[r2SCAN molecular dynamics] GaSb (F-43m), recoiling Sb atom, bonded to 4 Ga, 144-atom cell at 0 K, kicked about 3° off [110], 33° from pointing at a bonded neighbour, on a line that passes 0.2 Å from the Sb atom 4.3 Å ahead (remark: not checked against measurements): E_stored (relaxed defects, E_PKA = 15.7 eV) = 3.77 eV, E_stored (relaxed defects, E_PKA = 17.2 eV) = 3.77 eV
[RPBE on r2SCAN geometries] GaN (P6_3mc, #186), primary Ga recoil, wurtzite structure, bonded to 4 N, 192-atom cell at 0 K, kicked along [0.91 -0.22 -0.69 -1], 48° from pointing at a bonded neighbour, on a line that passes 0.9 Å from the N atom 4.5 Å ahead, one trajectory after a recoil of 29.7 eV (remark: not checked against measurements): total formation energy of the relaxed residual defects = 11.02 eV
[r2SCAN] HfO2, primary O recoil, monoclinic baddeleyite structure, axes a < b < c, β = 99°, bonded to 3 Hf, 192-atom cell at 0 K, kicked about 3° off [-100], 59° from pointing at a bonded neighbour, on a line that passes 1.0 Å from the Hf atom 3.4 Å ahead, one trajectory after a recoil of 42.8 eV (remark: not checked against measurements): total formation energy of the relaxed residual defects = 4.87 eV
[r2SCAN] InP (F-43m), recoiling In atom, bonded to 4 P, 144-atom cell at 0 K, kicked about 3° off [111], 3° from pointing at a bonded neighbour, on a line that passes 0.1 Å from the P atom 2.5 Å ahead, one trajectory after a recoil of 11.9 eV (remark: not checked against measurements): total formation energy of the relaxed residual defects = 7.54 eV
[HSE06 on r2SCAN geometries] BN (F-43m, #216), primary N recoil, bonded to 4 B, 184-atom cell at 0 K, kicked along [-0.2 -1 -0.57], 29° from pointing at a bonded neighbour, on a line that passes 0.8 Å from the B atom 1.4 Å ahead, one trajectory after a recoil of 35.7 eV (remark: not checked against measurements): total formation energy of the relaxed residual defects = 14.49 eV
[RPBE on r2SCAN geometries] GaP (F-43m), recoiling P atom, bonded to 4 Ga, 144-atom cell at 0 K, kicked about 3° off [-1-1-1], 3° from pointing at a bonded neighbour, on a line that passes 0.1 Å from the Ga atom 2.4 Å ahead, one trajectory after a recoil of 14.3 eV (remark: not checked against measurements): total formation energy of the relaxed residual defects = 5.65 eV
[r2SCAN] Sb2Te3, recoiling Te atom, tetradymite structure, bonded to 6 Sb, 140-atom cell at 0 K, at r2SCAN+rVV10's lattice, kicked along [0.07 -1 0.93 0.13], 47° from pointing at a bonded neighbour, on a line that passes 1.9 Å from the Te atom 4.0 Å ahead, one trajectory after a recoil of 13.1 eV (remark: not checked against measurements): total formation energy of the relaxed residual defects = 4.33 eV
[r2SCAN molecular dynamics] GaInAs2, primary Ga recoil, CuAu-ordered zinc blende structure, bonded to 4 As, 144-atom cell at 0 K, kicked about 3° off [001], 55° from pointing at a bonded neighbour, on a line that passes 1.9 Å from the As atom 4.6 Å ahead (remark: not checked against measurements): E_stored (relaxed defects, E_PKA = 14.3 eV) = 5.06 eV
[r2SCAN] ZnGaInO4, primary O recoil, layered, Ga/Zn-ordered structure, axes b < a < c, bonded to 2 Ga and 2 Zn, 182-atom cell at 0 K, kicked about 3° off the line of one of its bonds, away from that neighbour, 62° from pointing at a bonded neighbour, 102° from the c axis, on a line that passes 1.0 Å from the O atom 4.2 Å ahead, one trajectory after a recoil of 15.7 eV (remark: not checked against measurements): total formation energy of the relaxed residual defects = 5.98 eV